Q: What does hybrid DFT (HSE06) give for a nearest-neighbor Si_Zr–Ti_Zr pair in monoclinic zirconium oxide (P21/c) (charge -1, spin 1/2, about C1 symmetry, nucleus: Zr with 7 O at 2.07 to 2.25 Å, 3.37 Å from the atom with the most spin) (remark: hardly checked against measurements for such a metal; the isotropic part is numerically unsure by about 3 MHz; the isotropic part lacks core polarization)?
A: The smallest-magnitude principal value of the ⁹¹Zr hyperfine tensor is -2.90 MHz, the intermediate-magnitude principal value of the ⁹¹Zr hyperfine tensor is -3.36 MHz and the A(⁹¹Zr) principal value (largest in magnitude) is -3.81 MHz.